Computed values

- ZnAg2GeTe4 in I-4, #82, temperature: 300: Boltzmann equation in r²SCAN+rVV10 direction-averaged lattice contribution to the thermal conductivity at 300 K from Boltzmann transport theory at the r2SCAN level 1.18 W/m-K, smallest eigenvalue of the κ_L tensor at 300 K (r2SCAN-BTE) 1.15 W/m-K, anisotropy factor κ_lat(max)/κ_lat(min) at T = 300 K from the BTE with the r2SCAN meta-GGA 1.04, average phonon broadening relative to mode frequency at 300 K from the BTE with the r2SCAN functional 4.05 %, relative coherence contribution to the lattice thermal conductivity at 300 K (BTE, r2SCAN) 7.68 %
- UPb2BaRb2O9 in P-3c1, #165, temperature: 300: Boltzmann equation in r²SCAN direction-averaged lattice contribution to the thermal conductivity at 300 K from Boltzmann transport theory at the r2SCAN level 2.98 W/m-K, smallest eigenvalue of the κ_L tensor at 300 K (r2SCAN-BTE) 2.92 W/m-K, anisotropy factor κ_lat(max)/κ_lat(min) at T = 300 K from the BTE with the r2SCAN meta-GGA 1.05, average phonon broadening relative to mode frequency at 300 K from the BTE with the r2SCAN functional 3.81 %, relative coherence contribution to the lattice thermal conductivity at 300 K (BTE, r2SCAN) 23.80 %
- Al4Si3N8 in R3m, #160, temperature: 300, grain: 20: Boltzmann equation in r²SCAN direction-averaged lattice contribution to the thermal conductivity at 300 K from Boltzmann transport theory at the r2SCAN level 90.74 W/m-K, smallest eigenvalue of the κ_L tensor at 300 K (r2SCAN-BTE) 88.10 W/m-K, anisotropy factor κ_lat(max)/κ_lat(min) at T = 300 K from the BTE with the r2SCAN meta-GGA 1.04, average phonon broadening relative to mode frequency at 300 K from the BTE with the r2SCAN functional 0.23 %, relative coherence contribution to the lattice thermal conductivity at 300 K (BTE, r2SCAN) 0.62 %, average lattice thermal conductivity at 300 K for a grain size of 20 nm (r2SCAN) 14.8 W/m-K
- MgCd2ZnAs4 in P21, temperature: 300: Boltzmann equation in r²SCAN direction-averaged lattice contribution to the thermal conductivity at 300 K from Boltzmann transport theory at the r2SCAN level 1.53 W/m-K, smallest eigenvalue of the κ_L tensor at 300 K (r2SCAN-BTE) 1.32 W/m-K, anisotropy factor κ_lat(max)/κ_lat(min) at T = 300 K from the BTE with the r2SCAN meta-GGA 1.33, average phonon broadening relative to mode frequency at 300 K from the BTE with the r2SCAN functional 3.27 %, relative coherence contribution to the lattice thermal conductivity at 300 K (BTE, r2SCAN) 10.19 %